Simulation summary

HSE06 hybrid DFT run on A15 IrCr3, Pt incorporated on the Ir sublattice, 1 out of 8 finished: energy of substitution = 0.40 eV
HSE06 hybrid DFT run on tetragonal WZnSr2O6 in #87 finished: unit cell dimension a = 5.580 Å, c-axis lattice parameter = 8.025 Å, D_calc = 6.918 g/cc, average distance from each atom to its closest neighbor = 2.064 Å, minimum atomic pair distance r_min = 1.908 Å